compound & symmetry & system & theory & result \\
\hline
ordered Ge0.125Si0.875 & P-43m, no. 215 & uniaxially strained by -1% along [111] & Tersoff (force field) & lowest optical-branch frequency at the BZ center (negative for an imaginary mode) 202.9 cm-1 \\
zirconium nitride bromide & Pmmn, no. 59 & biaxially strained by +0.8% in the (001) plane & MACE-MPA-0+D3(BJ) (machine-learned potential) & total energy per atom referenced to zero strain 1.396 meV per atom; mean in-plane stress σ_∥ (positive = tensile) 1.313 GPa \\